Calculated properties

We ran DFT-HSE06 on Rb2H2S in I4/mmm and found that its computed minimum direct band gap is 4.269 eV.
We ran DFT-r2SCAN on Mg2Cd2HgTe5 in R3m (at 1.5 gigapascals) and found that its average volume per atom is 33.5 Å^3/atom.